DFT results

formula	space group	method	near-Fermi-level density of states (DOS, window half-width ≈ 0.4 eV) [states/eV per atom]
hexagonal Ta$_{3}$Al$_{3}$C$_{5}$	P6$_{3}$/mmc, No. 194	PW91	0.261